H interstitial in amorphous In-Si-O (In:Si = 14:1) | HSE06 (relaxed in HSE06) (remark: a learned potential made the glass; not checked against measurements; the RPA puts such levels lower in energy; some of its traps are shallow in r2SCAN, and may ionise in a larger cell) | standard deviation over samples of the transition level (+1/-1, between each charge's most stable site): 0.14 eV
α-Al2O3 (0001) (hydroxylated, bridging OH: 15.3 nm⁻²), F atom (bonded to Nb; accepting an H bond from O; one of 5 alike) of intact adsorbed NbF5, coverage 0.73 per nm² | r2SCAN ΔSCF on r2SCAN+rVV10 geometries (remark: not checked against measurements; a bond of the surface opens) | initial-state part of the F 1s shift (relative to F bonded to Nb in gaseous NbF5, a mean over 5 such atoms): -1.76 eV
rock salt Al0.67Sc0.33N with P on 4.17% of the anion sites, stress-free, one quasi-random Al32Sc16P2N46 cell | r2SCAN+rVV10 | volume per cation site: 19.40 Å³
Si_2O≡Si dangling bond near the Si(001)/HfO2 interface, 0.6 Å into the Si from interface 2, the lower (001) face of Si against HfO2, total charge 0, reaction: Si• + H2O → Si-OH + H | HISS (remark: one path at one site in one model; the released atom ends up bonded, not free; an end point may not be fully relaxed; the path dips below its start; not checked against measurements) | reaction energy (final less initial state): -0.40 eV
am-In2O3, In atom (bonded to 6 O; 2.64 Å from the defect) at interstitial H (charge +1; as a hydroxyl; nearest metals In at 2.5 Å, In at 2.6 Å, In at 2.7 Å, In at 2.8 Å and In at 3.0 Å) | r²SCAN (remark: such values missed their lab check, which had only other elements; a learned potential made the glass) | quadrupole coupling C_Q of ¹¹⁵In: -154 MHz | field-gradient asymmetry η: 0.66
CHOH* → HCO* + H*, Al/Cu-terminated θ-CuAl2(101) | r2SCAN+rVV10//rev-vdW-DF2 (remark: the same calculation in rev-vdW-DF2 missed its lab check) | activation barrier from the adsorbed reactant: 0.89 eV
Ni2Al3 [No. 164], oxygen atoms inserted at random interstitial positions, 6.0 per 100 lattice sites, begun near sites of Ni, with those atoms pushed between the sites instead | GGA-PBEsol (remark: not fully relaxed) | root-mean-square displacement of the atoms from their lattice sites: 0.74 Å | largest principal strain against the perfect crystal at equal volume (in any cell, uncertain by up to 2 points): 0.8 % | mean number of Al neighbors of an interstitial: 3.7
single Ni adatom on 3% biaxially tensile-strained Cu(111) | r2SCAN+rVV10 (remark: this method missed its lab check on metal adatoms) | adsorption energy from the free atom (negative if bound): -3.104 eV
Si3H8 adsorbed on Si-terminated NbSi2(10-12) precovered with 7.8 CH3O per nm², 1.53 nm² cell | r2SCAN+rVV10//rev-vdW-DF2 (remark: the same calculation in rev-vdW-DF2 missed its lab check on clean surfaces; the surface itself rearranges; an adsorbed state may be short-lived; it may split as it lands) | adsorption energy (negative if bound): -0.36 eV
amorphous Ga-Zn-O with Ga:Zn = 2:1, O atom (bonded to 3 Ga; 2.94 Å from the defect) at an O vacancy holding two H (charge +2; as one H on metal and a hydroxyl; the missing O was bonded to 2 Ga and 2 Zn; nearest metals Ga at 1.9 Å, Zn at 1.9 Å, Ga at 2.4 Å, Zn at 2.5 Å and Zn at 3.3 Å) | r²SCAN (remark: such values missed their lab check; a learned potential made the glass) | quadrupole coupling C_Q of ¹⁷O: 6.03 MHz | field-gradient asymmetry η: 0.36
InMe3 adsorbed on zinc-blende ZnS(110), with one H2S for each top Zn, a third of them split into SH and H, coverage 0.82 per nm², intact | r2SCAN+rVV10 (remark: not checked against measurements) | adsorption energy (negative if bound): -0.86 eV
hydroxylated monoclinic ZrO2(-111), with 4.5 bridging OH per nm², surface Zr atom (bonded to 6 O, and to Cl of the adsorbate; 1.6 Å below the adsorbate-free surface's top heavy atom) beside the adsorbed product of the step O-H* + TaCl5 → O-TaCl4* + HCl, coverage 0.75 per nm² | HSE06 ΔSCF on r2SCAN+rVV10 geometries (remark: its lab check passed, but had no case like this; the product may have lower forms; less sure for a transition metal in a compound) | core-level Zr 3d5/2 binding-energy shift (relative to the substrate's own line): -0.21 eV